Simulation summary

1. fcc Cu Σ3(112)[1-10] symmetric tilt GB with Mg solute, 1.6 at/nm² of solute: RPBE (remark: the same calculation in r2SCAN missed its lab check) lowest segregation energy E_seg,min with respect to the most stable solute site in bulk Cu (negative if bound) -0.29 eV